Computed values

HgZn3SSe3 (Cm) by Stillinger-Weber (force field) → VRH shear modulus G 28.00 GPa, Young's modulus (Voigt–Reuss–Hill average) 74.01 GPa, Poisson's ratio from the Hill-averaged bulk and shear moduli 0.322, polycrystalline P-wave velocity 4.238 km s⁻¹, S-wave velocity of the polycrystalline material 2.174 km s⁻¹, Debye temperature (elastic) 253.7 K
antifluorite Rb2O (Fm-3m) by HSE06 hybrid DFT → computed widest band gap in the vicinity of the Fermi level 2.683 eV, computed energy separation between the highest filled and lowest empty states 2.683 eV
Au3In3Sb (R-3), (11-20) surface, 8.3 Å film by DFT (PBEsol) → work function 4.31 eV
Ga2AlNAs2 (P3m1) by SCAN (remark: doubtful: it includes the strain energy of another functional's geometry) → formation enthalpy -0.25 eV atom⁻¹
CsPSSe₂(110) slab (Immm), 5.7-Å-thick slab by DFT (PBEsol) → surface energy σ 0.07 J m⁻²
TiZr₂Ga₂ (P4/mbm) by r2SCAN meta-GGA → K_0 120 GPa
NaC (Immm), Mg substituting for Na, 1 in 16 by MACE-MPA-0 (machine-learned potential) → substitution energy -0.83 eV
RuCo₄Ni₂ (I4mm) by r²SCAN+rVV10 → electronic DOS in a window of about ±0.4 eV centered on the Fermi energy 1.000 states/eV per atom, spin polarization near the Fermi level -49.85 %, largest local spin magnetic moment μ_spin 1.983 Bohr magnetons
AuAg₄In(100) slab (Cmmm), 4.1-Å-thick slab by r2SCAN meta-GGA → mean nearest-neighbour (NN) spacing 2.839 Å, distance between the top and bottom atomic planes of the slab 2.727 Å, minimum atomic pair distance r_min 2.798 Å
H₃CdSI₃ (P1), 2D slab, 2 ML by DFT-LDA (remark: doubtful) → CBM depth below vacuum 3.41 eV
BaZrAs2O8 (C2/m) by r2SCAN meta-GGA → mean atomic volume 16.1 Å^3/atom
Hf₄NiSi (I422), manganese-for-nickel substitution, 1 out of 4 by r²SCAN+rVV10 (remark: doubtful: the average over energy may be far from the value at the Fermi level itself, and can even change the other way) → electronic DOS in a window of about ±0.4 eV centered on the Fermi energy 0.968 states/eV per atom
KCrC4H4O10 (C2/m), neutral O vacancy (site 1 of 3), 40-atom cell by r2SCAN meta-GGA → net magnetic moment of the simulation cell (spin only) 6 Bohr magnetons, largest local spin magnetic moment μ_spin 2.545 Bohr magnetons
Hf₂ZrSnSe₈ (P3m1), bismuth-for-tin substitution, 1 out of 4 by r²SCAN+rVV10 (remark: doubtful: the moment doesn't fit the electron count, so bands are partly filled on this k-mesh) → net magnetic moment of the simulation cell (spin only) 0.556 Bohr magnetons, largest local spin magnetic moment μ_spin 0.057 Bohr magnetons
Zr₄NbCN₄ (R3̄m), neutral interstitial boron, 30-atom supercell, referenced to the pure elements by DFT (PBEsol) (remark: doubtful: it relaxed to a cell whose proportions differ from the given one's by over 8%) → ΔE_f 3.91 eV
BaRhBiO₆(112̄0) slab (P312), 8.1-Å-thick slab by r2SCAN meta-GGA → CBM depth below vacuum 5.99 eV
LiH₂N (C2/c) by HSE06+D3 → unit-cell edge length a 3.392 Å, cell parameter along the c axis 3.707 Å, density ρ 1.190 g/cc, mean nearest-neighbour (NN) spacing 1.278 Å, angle between the a and c axes of the conventional cell 97.26 deg, average spacing between neighboring layers 5.137 Å; vs lab value: LiH2N (I-4): density 1.18 g/cm³ (298 K)
IrCo2 (C2/m), (001) surface, 17.5 Å film by GAM (remark: doubtful) → work function 4.90 eV
KIrS₂(112̄0) slab (P3̄m1), 3.7-Å-thick slab by HSE06 hybrid DFT → computed bandgap energy 0.94 eV
Ba₄Cu₄Co₂O₄Se₃S (Amm2) by DFT (PBEsol) → mean atomic volume 17.2 Å^3/atom
GeBiTe₃ (P3̄1m), tin-for-bismuth substitution, 1 out of 6 by PET-OMAD-S+D3(BJ) (machine-learned potential) → substitution energy -0.02 eV
Ba₂Bi₂O₂Te₃(010) slab (C2/m), 6.5-Å-thick slab by HSE06 hybrid DFT → computed bandgap energy 0.00 eV
Ag₅F₃Br₂ (C2/m), neutral silver-site vacancy (10-fold site), 30-atom supercell, referenced to the pure elements by DFT-LDA (remark: doubtful: it includes the strain energy of another functional's geometry) → ΔE_f 0.34 eV
TiGe₂, (0001)-cut slab, thickness: approx. 11 Å by r2SCAN meta-GGA → electronic DOS in a window of about ±0.2 eV centered on the Fermi energy 0.537 states/eV per atom